DFT results

- CaAgMgSi$_2$ (I-4m2, tetragonal): r2SCAN density of states within about 0.2 eV of the Fermi level 0.181 states/eV per atom
- VPtGe (P2$_1$/m, monoclinic), biaxial ε$_∥$ = +4.5%, (100) plane: PBEsol density of states within about 0.2 eV of the Fermi level 0.598 states/eV per atom, energy relative to the unstrained cell 40.76 meV/atom, mean in-plane stress, positive in tension 9.003 GPa
- CsCl-type LaAg: r2SCAN density of states within about 0.2 eV of the Fermi level 0.853 states/eV per atom, mean Fermi velocity 5.304 10⁵ m/s, Drude plasma energy (mean over directions) 5.060 eV, resistivity times mean free path, ρλ (mean over directions) 12.29 10⁻¹⁶ Ω m²
- MnP (Cmcm, orthorhombic): SCAN+rVV10 density of states within about 0.2 eV of the Fermi level 0.632 states/eV per atom, mean Fermi velocity 2.044 10⁵ m/s
- NbPtCuAl (F-43m, cubic): PBEsol density of states within about 0.2 eV of the Fermi level 0.603 states/eV per atom, mean Fermi velocity 4.057 10⁵ m/s, shear modulus (Hill average) 33.55 GPa, Young's modulus (Hill average) 95.17 GPa, elastic constant C11 207.0 GPa, elastic constant C12 188.6 GPa
- SrAg$_2$GaGe (I4mm, tetragonal): LDA density of states within about 0.2 eV of the Fermi level 0.409 states/eV per atom
- Ta$_2$GaGe (R3m, rhombohedral): r2SCAN density of states within about 0.2 eV of the Fermi level 0.562 states/eV per atom, mean Fermi velocity 5.445 10⁵ m/s
- RuNiGe (P4/nmm, tetragonal): AM05 density of states within about 0.2 eV of the Fermi level 1.281 states/eV per atom, spin polarisation near the Fermi level -17.07 %, largest spin moment on one atom 0.396 μB
- SrMgAgSn$_2$ (I-4m2, tetragonal), +3% axial strain along [001] at fixed cross-section: r2SCAN+D3(BJ)+SOC density of states within about 0.2 eV of the Fermi level 0.213 states/eV per atom, energy relative to the unstrained cell 7.408 meV/atom, uniaxial stress, positive in tension 2.926 GPa
- NbV$_5$ (P-3m1, trigonal): r2SCAN+SOC density of states within about 0.2 eV of the Fermi level 1.530 states/eV per atom
- ZrIrCu (Cmcm), at 10 GPa: r2SCAN density of states within about 0.2 eV of the Fermi level 0.539 states/eV per atom
- TaNi (P4/mmm, tetragonal): WC density of states within about 0.2 eV of the Fermi level 0.942 states/eV per atom, mean Fermi velocity 4.634 10⁵ m/s, Drude plasma energy (mean over directions) 6.631 eV, Drude plasma energy (in the basal plane) 6.741 eV, Drude plasma energy (along c) 6.405 eV, resistivity times mean free path, ρλ (mean over directions) 5.814 10⁻¹⁶ Ω m²
- LaCuO$_3$ (R-3c, rhombohedral): AM05+U density of states within about 0.2 eV of the Fermi level 0.305 states/eV per atom
- Nb$_2$CuCS$_2$ (P3m1, trigonal), biaxial ε$_∥$ = -1.5%, (11-20) plane: PBEsol density of states within about 0.2 eV of the Fermi level 0.270 states/eV per atom, energy relative to the unstrained cell 6.889 meV/atom, mean in-plane stress, positive in tension -5.175 GPa
- AlTe (Fm-3m, cubic), +0.75% uniaxial strain parallel to [001]: LDA density of states within about 0.2 eV of the Fermi level 0.432 states/eV per atom, mean Fermi velocity 10.02 10⁵ m/s, energy relative to the unstrained cell 0.404 meV/atom, uniaxial stress, positive in tension 0.792 GPa
- Ni$_2$Ga$_2$Sn (P-3m1, trigonal), biaxial ε$_∥$ = -3%, (0001) plane: r2SCAN+SOC density of states within about 0.2 eV of the Fermi level 0.246 states/eV per atom, energy relative to the unstrained cell 18.91 meV/atom, mean in-plane stress, positive in tension -6.681 GPa
- SrLaSi$_2$ (Cmcm, orthorhombic): LDA density of states within about 0.2 eV of the Fermi level 0.643 states/eV per atom
- LaAg$_2$Si$_2$ (I4/mmm, tetragonal): HSE06 density of states within about 0.2 eV of the Fermi level 0.199 states/eV per atom
- Au$_3$Si (I4/mcm, tetragonal), in the unit cell of Ir$_3$Si: LDA density of states within about 0.2 eV of the Fermi level 0.363 states/eV per atom
- γ'-MoC (P63/mmc), at 4 GPa: HSE06 density of states within about 0.2 eV of the Fermi level 0.269 states/eV per atom
- HfRhCuAl (F-43m, cubic): PBEsol density of states within about 0.2 eV of the Fermi level 0.588 states/eV per atom, mean Fermi velocity 4.196 10⁵ m/s, shear modulus (Hill average) 41.25 GPa, Young's modulus (Hill average) 114.7 GPa, elastic constant C11 208.9 GPa, elastic constant C12 155.4 GPa
- Rb$_2$HgF$_5$ (P4/mmm, tetragonal): LDA density of states within about 0.2 eV of the Fermi level 0.581 states/eV per atom
- InSH (P-6m2, hexagonal), in the unit cell of ScSH: PBEsol density of states within about 0.2 eV of the Fermi level 0.295 states/eV per atom, mean Fermi velocity 5.519 10⁵ m/s
- CaMgGa$_3$ (I-4m2, tetragonal): r2SCAN density of states within about 0.2 eV of the Fermi level 0.217 states/eV per atom, Drude plasma energy (mean over directions) 4.735 eV, Drude plasma energy (in the basal plane) 5.201 eV, Drude plasma energy (along c) 3.627 eV, resistivity times mean free path, ρλ (mean over directions) 20.54 10⁻¹⁶ Ω m², resistivity times mean free path, ρλ (in the basal plane) 17.30 10⁻¹⁶ Ω m²